Computed values

bare Al(111), surface Al atom (bonded to 9 Al, and to Hf of the adsorbate; level with the adsorbate-free surface's top heavy atom; one of 2 alike) beside intact adsorbed HfCl4, coverage 0.91 per nm² / RPBE ΔSCF on r2SCAN+rVV10 geometries (remark: its lab check passed, but had no case like this) / core-level Al 2p3/2 binding energy (from the Fermi level, calibrated to one measured line) 72.46 eV / core-level Al 2p3/2 binding-energy shift (relative to the substrate's own line) -0.18 eV
clean AlN(10-10) surface, surface Al atom (bonded to 3 N, and to Cl of the adsorbate; level with the adsorbate-free surface's top heavy atom) beside intact adsorbed MoO2Cl2, areal coverage of 1.08 per square nanometer / r2SCAN ΔSCF on r2SCAN+rVV10 geometries (remark: its lab check passed, but had no case like this; partly dissociated, with a bond stretched by over 18%; its calibration, in a metal, may not carry over; at best metastable, as a reacted form is lower) / core-level Al 2p3/2 binding energy (from the vacuum level of the adsorbate-free surface, calibrated to one measured line) 78.81 eV
bare Mo(110), Al atom (in CH3Al; bonded to C, and to 4 Mo of the surface) of the adsorbed product of the step AlMe2* → AlMe* + Me* (earlier: AlMe3 monomer dissociates at its bond to Me), coverage 0.89 per nm² / RPBE ΔSCF on r2SCAN+rVV10 geometries (remark: its lab check passed, but had no case like this; its calibration, in a metal, may not carry over; the product may have lower forms) / core-level Al 2p3/2 binding energy (from the Fermi level, calibrated to one measured line) 72.02 eV
bare amorphous Al2O3, surface Al atom (bonded to 3 O, and to S of the adsorbate; level with the adsorbate-free surface's top heavy atom) beside reacted H2S (split into SH (on Al) and H (on O)), coverage 0.90 per nm² / r2SCAN ΔSCF on r2SCAN+rVV10 geometries (remark: its lab check passed, but had no case like this; one small patch, and a learned potential made the glass; its calibration, in a metal, may not carry over; other products may be lower) / core-level Al 2p3/2 binding energy (from the vacuum level of the adsorbate-free surface, calibrated to one measured line) 79.58 eV